Simulation summary

Within DFT-HSE06, Pb5SnSe6 (P-3m1) is found to have a formation energy of -0.57 eV per atom. ZnCd2MgSe4 (P-42m) was studied in DFT-r2SCAN, where its formation energy equals -0.95 eV per atom. calcite-type GaBO3 (R-3c) was studied in DFT-HSE06 (remark: doubtful: it includes the strain energy of another functional's geometry), where its formation energy equals -2.26 eV per atom. Within DFT-HSE06, ZnAuPdLa (R3m) is found to have a formation energy of -0.78 eV per atom. Ti2Hf2Se3S5 (P1) was studied in rVV10, where its formation energy equals -1.41 eV per atom. Within DFT-PBEsol, monoclinic Ga2Se3 is found to have a formation energy of -0.56 eV per atom. In experiments on Ga2Se3 (cubic, F-43m), the formation enthalpy is -408.8 kJ/mol (298 K). Within WC, AlSc3O (Pm-3m) is found to have a formation energy of -1.55 eV per atom. Within DFT-PBEsol, SnAg2STe2 (Cmc21) is found to have a formation energy of -0.11 eV per atom. Within DFT-PBEsol, CdHg3Te3Se (Cm) is found to have a formation energy of -0.22 eV per atom. ZnCd2S2Te (P3m1) was studied in DFT-HSE06, where its formation energy equals -0.66 eV per atom. Within MACE-MPA-0 (machine-learned potential), TaZrLaO6 (P-31c) is found to have a formation energy of -3.43 eV per atom. Within DFT-r2SCAN, Zn2Rh3Sr (P6/mmm) is found to have a formation energy of -0.39 eV per atom.